1. LaAuGa4 (space group P21/m): r²SCAN ⟨V_Bader⟩(La) 22.3 Å^3, ⟨V_Bader⟩(Au) 23.9 Å^3, ⟨V_Bader⟩(Ga) 18.7 Å^3
2. zirconium cobalt silicide (ZrCo₄Si₂) (space group P4₂/mnm): r²SCAN reflectance at 450 nm 52 %, reflectance at 550 nm 62 %, reflectance at 633 nm 60 %, reflectance at 650 nm 60 %
3. A15 Ta₃Ge: r²SCAN bare conduction-electron plasma energy Ep 4.16 eV, lowest bulk plasmon energy 20.40 eV, absorptance averaged over the solar spectrum in the opaque limit 42 %, visible light transmission (VLT) through a 10 nm film 17 %, mean interband ε″ (800–2500 nm) 35
4. silver chromium zirconium sulfide (AgCrZrS₄) (space group Imma): r²SCAN energy offset ΔE to the next same-spin valence band 0.00 eV
5. calcium gold silicide (CaAu₂Si₂) (space group P4/nmm): r²SCAN product of resistivity and electron mean free path along the least favourable axis 18.2 ×10⁻¹⁶ Ω m²
6. tantalum telluride (TaTe₂) (space group P6̄m2): r2SCAN+rVV10 magnetic moment 0.25 μ_B/atom
7. mercury cadmium telluride (HgCdTe₂) (space group Cm): r2SCAN+rVV10 compression modulus 43 GPa
8. In-Bi compound InBi₅ (space group Cmmm): r2SCAN+rVV10 volume 30.8 Å3/atom